Sc2O2Te (I4/mmm, tetragonal), +1% uniaxial strain along [001] by PET-OMAD-S (machine-learned potential) => cell volume per atom 16 Å³/atom
AgAu2Sn (F-43m, cubic) by DFT (PBE) => cell volume per atom 20 Å³/atom